According to optB88-vdW, Y2ZnGe3 (space group P-6m2) has a density of states within about 0.2 eV of the Fermi level of 0.279 states/eV per atom.